DFT results

[r2SCAN+rVV10] TlGdMnSe3 (Cmcm, no. 63): V/N = 27.3 A^3/atom
[r2SCAN+rVV10] Rb4Pu3SnTe8 (R-3m, no. 166): unscreened plasma frequency = 0.56 eV, vF,rms = 0.77 ×10⁵ m/s, ρλ = 134 ×10⁻¹⁶ Ω m², min. plasma freq. = 0.07 eV, Drude plasma energy (maximum over directions) = 0.68 eV, figure of merit ρλ along the optimal transport axis = 90.2 ×10⁻¹⁶ Ω m²
[DFT-r2SCAN] Hf2V3Al (R-3m, no. 166): θCW = -27 K
[DFT-r2SCAN] La3AgGa (Cmcm): stiffness coefficient c11 = 66.0 GPa, stiffness coefficient c12 = 30.6 GPa, stiffness coefficient c13 = 25.5 GPa, stiffness coefficient c22 = 41.7 GPa, stiffness coefficient c23 = 30.3 GPa, stiffness coefficient c33 = 68.8 GPa
[r2SCAN+rVV10] Ca2PdCl8 (C2/m): V/N = 25.9 A^3/atom
[DFT-r2SCAN] Pt13In9 (C2/m, no. 12): G = 45.8 GPa, elastic modulus (E) = 126 GPa, Poisson's ratio ν = 0.37, density = 15.2 g cm⁻³, B = 168 GPa, Ranganathan–Ostoja-Starzewski anisotropy index = 0.84
[DFT-r2SCAN] BiCd4O(BO3)3 (Cm): r2SCAN gap without SOC = 2.72 eV
[DFT-HSE06] Cs3PdS2 (R-3c, no. 167): calculated VBM–CBM gap = 1.18 eV